{"formula": "Mo1 S3 Se1 V1", "sg": "#156", "xc": "vdW-DF2", "remark": "doubtful: it includes the strain energy of another functional's geometry", "E_form [eV/atom]": -0.8}
{"formula": "B2 C2 Ge3 Zn3", "sg": "#187", "xc": "PBEsol", "N(E) within ~0.2 eV of EF [states/eV per atom]": 0.206}